Relaxed structures from a DFT study of the aqueous oxidation of the Si-Si bond of SiH3-SiH3 (a cluster model of silicon) by H2O2; 4 further explicit waters, multistep oxidation

They can include metastable forms and fragments. Learned potentials proposed many of the starting structures.

The reactants' complex (16 H, 6 O and 2 Si atoms, singlet), relaxed in B3LYP-D4 in a continuum of water:
24
pbc="F F F"
Si -2.544 0.728 -0.786
Si -1.268 2.561 -1.516
O 0.877 0.016 -1.345
O 2.06 0.309 -0.574
O 0.99 1.203 1.688
O 0.288 -2.314 -0.009
O 3.008 -2.226 0.116
O -0.506 -1.004 2.277
H -2.012 -0.558 -1.302
H -2.566 0.669 0.7
H -3.947 0.87 -1.26
H -0.126 2.832 -0.608
H -0.759 2.344 -2.895
H -2.129 3.777 -1.535
H 0.571 -0.845 -0.959
H 0.394 1.944 1.5
H 0.396 0.45 1.944
H 1.682 0.703 0.271
H -0.127 -3.093 -0.408
H 1.247 -2.528 0.1
H 2.828 -1.28 -0.094
H 3.408 -2.217 0.999
H -0.315 -1.543 1.472
H -1.452 -0.799 2.222

The products' complex (16 H, 6 O and 2 Si atoms, singlet), relaxed in B3LYP-D4 in a continuum of water:
24
pbc="F F F"
Si 1.026 -1.692 1.263
Si 0.145 -2.227 -1.682
O 0.085 -1.727 -0.102
O -2.223 0.021 0.18
O -1.411 1.701 2.189
O 1.153 2.229 1.412
O 1.337 1.647 -1.249
O -1.276 1.387 -1.988
H 1.432 -3.073 1.616
H 0.21 -1.102 2.345
H 2.232 -0.867 1.018
H -1.201 -2.024 -2.259
H 1.148 -1.42 -2.418
H 0.521 -3.659 -1.735
H -1.537 -0.671 0.171
H -1.965 0.609 0.933
H -0.464 1.876 1.954
H -1.378 1.237 3.039
H 1.259 1.976 0.459
H 1.821 1.713 1.888
H 1.812 0.828 -1.456
H 0.411 1.501 -1.57
H -1.449 0.848 -2.774
H -1.687 0.889 -1.235

An intermediate (16 H, 6 O and 2 Si atoms, singlet), relaxed in B3LYP-D4 in a continuum of water:
24
pbc="F F F"
Si 1.344 -1.418 2.459
Si 0.547 0.701 1.836
O -1.986 -0.933 1.571
O -0.984 -0.27 0.758
O -0.551 0.295 -2.733
O 1.613 1.706 -2.447
O -2.143 1.289 -1.015
O -0.209 -1.752 -1.262
H 2.549 -1.764 1.648
H 1.769 -1.457 3.888
H 0.369 -2.533 2.267
H -0.568 1.291 2.627
H 1.696 1.487 2.496
H 0.797 1.167 0.438
H -1.562 -1.783 1.79
H -1.789 0.716 -0.262
H -0.344 -0.587 -2.229
H 0.289 0.865 -2.669
H 1.579 2.584 -2.86
H 1.677 1.881 -1.492
H -3.07 1.03 -1.135
H -1.254 0.753 -2.123
H -0.484 -1.263 -0.421
H 0.716 -2.009 -1.129

An intermediate (16 H, 6 O and 2 Si atoms, singlet), relaxed in B3LYP-D4 in a continuum of water:
24
pbc="F F F"
Si -0.366 2.61 0.109
Si -2.514 1.64 0.051
O 0.307 0.651 0.163
O 1.76 0.593 0.262
O -0.469 -1.454 1.59
O -0.254 -0.854 -1.955
O 2.76 -1.956 -0.112
O 0.356 -2.799 -0.415
H -0.95 4.043 0.088
H 0.437 2.734 -1.14
H 0.383 2.754 1.394
H -3.225 2.123 -1.169
H -2.624 0.155 0.058
H -3.299 2.139 1.218
H 0.378 -0.699 -2.673
H 1.932 0.939 1.157
H -1.431 -1.428 1.708
H 3.214 -2.259 0.69
H -0.021 -0.195 -1.234
H -0.231 -0.59 1.136
H 2.473 -1.028 0.08
H 1.358 -2.612 -0.295
H 0.083 -2.121 -1.146
H -0.057 -2.385 0.437
